Calculated properties

DFT-LDA predicts that Al2CS (P-4m2) (at 1.5 GPa) has a theoretical band gap of 0.3 eV.

DD-PBE0 predicts that HgPSeS2 (C2/m) (on the lattice of ZnPSeS2) has a theoretical band gap of 1.6 eV.

HSEsol gives TiAl4O8 (C2/m, #12) a theoretical band gap of 4.3 eV.

r2SCAN meta-GGA predicts that CuCa2O2Cl (R-3m, #166) has a theoretical band gap of 3.2 eV.